GGA-PBEsol run on zinc silicon arsenide (ZnSiAs2) in P3m1 finished: density ρ = 4.666 g/cm³, mean nearest-neighbour (NN) spacing = 2.365 angstrom, cell length a = 3.928 angstrom, length of lattice vector c = 6.480 angstrom, average As-site bond length (first coordination sphere) = 2.450 angstrom [experiment: ZnSiAs2 (chalcopyrite, I-42d): density = 4.7 g/cm³]